Calculated properties

formula; symmetry; method; remark; formation energy from the elements [eV per atom]
RhPt2Ni; P3m1; PBE; -; 0.04
InGaAlN3; P63mc; LDA; doubtful: it includes the strain energy of another functional's geometry; -0.78
rhombohedral H2 Nb1 Se6 Ta1; R3, rhombohedral; PBE; doubtful: it includes the strain energy of another functional's geometry; -0.28
rhombohedral Ni1 Ru1 W4; R-3m, rhombohedral; SevenNet-l3i5 (machine-learned potential); doubtful: it relaxed to a cell whose proportions differ from the given one's by over 8%; 0.71
monoclinic Ga1 N3 Sc2; C2/m, monoclinic; PET-OMat-S (machine-learned potential); -; -1.29
hexagonal Mo1 Se1 Te1; P-6m2, hexagonal; rev-vdW-DF2; -; -0.44
orthorhombic Se2 Ta3; Aem2, orthorhombic; MACE-MPA-0 (machine-learned potential); -; -0.51
trigonal Mo1 O9 Te2; P-3m1, trigonal; PBEsol; doubtful; -1.19